Simulation summary

In4Te2Se3 (P-3m1), spin-orbit: if heavy
functional: the Boltzmann equation for a metal (on r2SCAN's electron-phonon coupling, with PBEsol's spin-orbit correction)
ρ_ph(300 K) from r2SCAN with any SOC correction: 64.60 μΩ cm
ρ_ph(300 K) along the best-conducting direction (r2SCAN, SOC-corrected where applicable): 45.53 μΩ cm
r2SCAN electrical resistivity anisotropy ratio (max/min, including any SOC correction): 8.71
r2SCAN electron mean free path at room temperature, including any spin-orbit correction: 5.2 nm
Drude relaxation time at room temperature (r2SCAN, with any spin-orbit correction): 5.9 fs
r2SCAN resistivity of a square wire of width 8 nm at room temperature, including any spin-orbit correction: 63.8 μΩ cm

LaYIn2Bi4 (Pm, #6), spin-orbit: if heavy
functional: the Boltzmann equation for a metal (on r2SCAN's electron-phonon coupling, with PBEsol's spin-orbit correction)
ρ_ph(300 K) from r2SCAN with any SOC correction: 44.13 μΩ cm
smallest principal value of the phonon-limited resistivity tensor at room temperature: 30.33 μΩ cm
ratio of the largest to the smallest principal resistivity: 9.18
r2SCAN electron mean free path at room temperature, including any spin-orbit correction: 7.8 nm
Drude relaxation time at room temperature (r2SCAN, with any spin-orbit correction): 10.3 fs
r2SCAN resistivity of a square wire of width 8 nm at room temperature, including any spin-orbit correction: 61.5 μΩ cm

CuSeS (P213, #198), spin-orbit: if heavy
functional: phonons alone in r2SCAN, at 300 K
ρ_ph(300 K) from r2SCAN with any SOC correction: 47.25 μΩ cm
r2SCAN electron mean free path at room temperature, including any spin-orbit correction: 3.6 nm

Pd5CuCd3 (I4mm, #107), spin-orbit: if heavy
functional: phonons alone in r2SCAN, at 300 K
ρ_ph(300 K) from r2SCAN with any SOC correction: 3.53 μΩ cm
r2SCAN electron mean free path at room temperature, including any spin-orbit correction: 37.3 nm